First-principles data

With mTASK, we obtain for monoclinic BiSb<sub>3</sub>S<sub>3</sub>Te<sub>3</sub> (Pm, No. 6) an effective mass of electrons of 0.20 m_0.
With DFT (LDA), we obtain for monoclinic YHSe<sub>2</sub> (P2<sub>1</sub>/m, No. 11) an effective mass of electrons of 1.40 m_0.